When Hf9SeS17 (R3m) is calculated with HSE06+D3, the calculated width of the largest electronic gap close to EF is 1.899 eV and the calculated energy gap between occupied and unoccupied states is 1.899 eV.